Computed values

amorphous oxide of Ga and Zn in the atomic ratio 1:1, O atom (bonded to 2 Ga and 1 Zn; 3.18 Å from the defect) at an O vacancy holding one H (charge +1; as H on metal; the missing O was bonded to 1 Ga and 3 Zn; nearest metals Zn at 1.7 Å, Zn at 2.0 Å, Ga at 2.1 Å, Zn at 2.9 Å and Ga at 3.4 Å) by r2SCAN meta-GGA (remark: not checked against measurements; a learned potential made the glass; without the cell's charged background, about 0.2 eV higher per unit of positive charge; with the core hole its sign may differ) → initial-state O 1s core-level shift (CLS) from the mean O binding energy in the defect-free film 0.13 eV, defect-induced initial-state shift in the O 1s binding energy of the same atom -0.04 eV
I adsorbed on the Si-terminated (112) surface of tetragonal WSi$_{2}$ with 14.5 preadsorbed O atoms per nm², periodic surface cell of 1.24 square nanometres by rev-vdW-DF2 (remark: this method missed its lab check on clean surfaces; the surface itself rearranges; the layer rearranges into a lower form than its reference; may include a further rebuilding of the surface) → ΔE$_{ads}$ (negative for stable adsorption) -1.80 eV, change in adsorption energy relative to the clean surface (positive = weaker binding) 0.95 eV
SiO$_{2}$ layer on Si$_{0.5}$Ge$_{0.5}$(001) strained to match silicon in-plane, Si dangling bond (backed by two Si and one Ge, a centre of the Pb family) near the interface, 0.9 Å into the Si0.5Ge0.5 from interface 1, total charge 0, reaction: Si-H + H′2 → Si-H′ + HH′ by r2SCAN meta-GGA (remark: one path at one site in one model; the same calculation in HSE06 missed its lab check) → forward activation energy 2.48 eV
gas-phase dissociative ionization e⁻ + TeCl(NMe2) → TeCl + NMe2⁺ (rearranged) + 2 e⁻ by B2GP-PLYP-D3(BJ)//ωB97X-D3(BJ) (remark: not checked against measurements) → 0 K thermochemical threshold energy 7.74 eV
molybdenum disulfide, struck S lattice atom, 2H polytype, bonded to 3 Mo, 150-atom supercell at 0 K, r2SCAN+rVV10 lattice, recoil along [-0.11 -0.89 1 -0.55], 104° off a bond direction, passing 1.1 Å from the S atom 4.7 Å ahead, single trajectory at 14.3 eV recoil by r2SCAN meta-GGA (remark: not checked against measurements) → stored energy of the relaxed damage 6.68 eV
the reaction SiHN(C(CH3)(NCH3))(CH3)* → SiN(C(CH3)(NCH3))(CH3)* + H* on Co/Si-terminated CoSi2(110) by RPBE//rev-vdW-DF2 (remark: not checked against measurements) → Δ$_{r}$E for separately adsorbed species -0.90 eV
OH-bearing amorphous HfO$_{2}$ with 6.7 OH per nm², recoil ejection of Hf from the surface, kick along the outward normal to the Hf atom, which has 7 Hf-O bonds to the surface and lies 4.27 Å below the highest atom, 1.19 nm² cell at 0 K, one trajectory after a recoil of 27.55 eV, the departing fragment being the kicked atoms with any ligands that hung on them, less any that have broken away by r2SCAN molecular dynamics (remark: a learned potential made the glass) → E$_{⊥}$ of the departing fragment at 79.3 fs 9.62 eV, E$_{⊥}$ of the departing fragment at 97.3 fs 5.08 eV, E$_{⊥}$ of the departing fragment at 119.8 fs 3.81 eV, E$_{⊥}$ of the departing fragment at 145.3 fs 3.29 eV, E$_{⊥}$ of the departing fragment at 172.3 fs 3.69 eV, E$_{⊥}$ of the departing fragment at 196.3 fs 3.78 eV
pre-reaction complex of the gas-phase protolysis Sc(CH$_{3}$O)Cl$_{2}$ + CH$_{3}$OH → Sc(CH$_{3}$O)$_{2}$Cl + HCl, spin multiplicity 1 by ωB97M-V//ωB97X-D3(BJ) (remark: not checked against measurements) → ΔH_298 with respect to the isolated reactants -122.1 kJ/mol
ordered Hf$_{0.5}$Zr$_{0.5}$O$_{2}$ (Pc), La$_{\mathrm{Hf}}$-Ga$_{\mathrm{Hf}}$, polar orthorhombic phase, Hf and Zr in alternate (001) planes, charge -1, spin 1/2, about C1 symmetry, nucleus: Zr with 7 O at 2.05 to 2.32 Å, 2.15 Å from the atom with the most spin by DD-PBE0 on HSE06 geometries (remark: this charge is never the stable one) → ⁹¹Zr nuclear quadrupole coupling constant (NQCC) 26.5 MHz, atomic spin population (Voronoi partitioning) 0.006 electrons
amorphous SiO$_{2}$ film on amorphous InGaZnO$_{4}$, Zn atom (bonded to 4 O at 1.95 to 2.19 Å and 1 Cl at 2.38 Å; bonded to the added Cl; 2.2 Å into the amorphous InGaZnO4 from the interface) at an O vacancy with added Cl (charge +1; 3.3 Å into the amorphous InGaZnO4 from the interface) in a stack by PBEsol ΔSCF on HSE06 geometries (remark: atoms' shifts narrowly missed their lab check; one small model of the interface; includes a wider rearrangement of the stack) → Zn 2p XPS peak shift toward higher binding energy from the average position inside the amorphous InGaZnO$_{4}$ before the defect is introduced 0.62 eV, zinc 2p chemical shift excluding final-state screening, referred to the average photoemission line inside the amorphous InGaZnO$_{4}$ film without the defect 0.66 eV, Zn 2p binding energy shift arising from final-state effects, relative to the average line inside the amorphous InGaZnO$_{4}$ in the absence of the defect -0.04 eV
AlN(0001), with NH2 on three in four of the top Al atoms and NH3 on the rest, then modified (NH2 replaced by F: 1.0 per nm²), recoil ejection of AlF from the surface, individual trajectory after a 15.69 eV surface-normal kick toward the vacuum on AlF as a whole, linked to the slab by 3 Al–N bonds, its Al located 2.52 Å below the uppermost atom, 1.00 nm² cell at 0 K by r2SCAN molecular dynamics (remark: may be off, as the trajectory didn't conserve energy well) → increase in potential energy at t = 6.7 fs 1.64 eV, increase in potential energy at t = 13.72 fs 4.71 eV, increase in potential energy at t = 21.63 fs 7.91 eV, increase in potential energy at t = 33.61 fs 11.29 eV, increase in potential energy at t = 48.61 fs 11.25 eV, increase in potential energy at t = 66.61 fs 11.17 eV
cleavage of the Sn-O bond in SnF$_{3}$-OSi(OH)$_{3}$ (a model cluster for Sn silicate) by aqueous H$_{3}$PO$_{4}$, 3 additional explicit water molecules, 1 M etchant, pathway in which the metal first binds the incoming group by ωB97M-V/C-PCM//B3LYP-D4 (remark: this method missed its lab check; includes the metal's uptake of water; the metal may hold too few waters; forms with a further bridge, which can be much lower, were left out) → ΔG(separated reactants → reactant complex) at 25 °C -136.6 kJ/mol, G(TS1) − G(separated reactants) for Sn–O formation at 25 °C -88.8 kJ/mol, Gibbs free energy at 25 °C of intermediate Int1 (after the metal binds a new ligand other than water, before bond cleavage) referenced to the infinitely separated reactants -145.6 kJ/mol, ΔG(separated reactants → Int2) at 25 °C, with the bond still intact and a new ligand other than water on the metal -121.7 kJ/mol, Gibbs free energy of TS3 (Sn-O bond cleavage) relative to the separated reactants at 25 °C -86.3 kJ/mol, relative free energy of the product complex (PC) at 25 °C, with the sum of the isolated reactants set to zero -125.4 kJ/mol